TiSi$_{2}$ deposited by thermal ALD (TiF$_{4}$ pulse, then Si$_{2}$H$_{6}$ pulse) on Si/Ti-terminated C54-TiSi$_{2}$(131) (axes a < b < c), doses: 10 Pa for 2 s then 100 Pa for 10 s, with 5 s purges by a mean-field microkinetic model on r2SCAN+rVV10//rev-vdW-DF2 (worse than guessing on published processes) (remark: this model missed its lab check; some by-products' volatility is assumed; saturation is unsure, as dense layers rebuild the surface; no growth of TiSi2; that may be false, as this functional puts deposition too far uphill) => net Si GPC at 100 °C 0.00 atoms/nm², net Ti GPC at 100 °C 0.00 atoms/nm², net Si GPC at 200 °C 0.00 atoms/nm², net Ti GPC at 200 °C 0.00 atoms/nm², net Si GPC at 300 °C 0.00 atoms/nm², net Ti GPC at 300 °C 0.00 atoms/nm²